HISS run on near-interface O vacancy complexed with 2 H atoms at o-Hf0.5Zr0.5O2(100)/a-Al2O3, 0.0 Å from interface 1 on the amorphous Al2O3 side (remark: one site in one model; a metastable level in HSE06; the passivant doesn't stay bonded at the defect; a nearby site is lower; a lower state of another sort isn't counted; its depth differs with its charge; the same calculation in HSE06 missed its lab check) finished: (+4/+3) charge transition level above the VBM of orthorhombic Hf0.5Zr0.5O2 = 4.83 eV